Calculated properties

crystal, space group, case, theory, result
Zr3PdZn2, P4/mmm, -, PET-OMat-S (machine-learned potential), cell volume per atom 18.7 Å^3/atom
Hg₂Zn₅Se₇ (mercury zinc selenide), Imm2, "Al substituting for Hg, 1 out of 4", r²SCAN, calculated largest energy gap near the Fermi level 0.886 eV; calculated HOMO-LUMO gap 0.000 eV
La3BiO7, Cmcm, "Lu substituting for La (7-fold site), 1 in 12", SevenNet-l3i5 (machine-learned potential), energy of substitution -0.25 eV
CaCoAsO₄F, C2/c, -, mTASK, largest local magnetic moment (spin contribution) 2.818 μ_B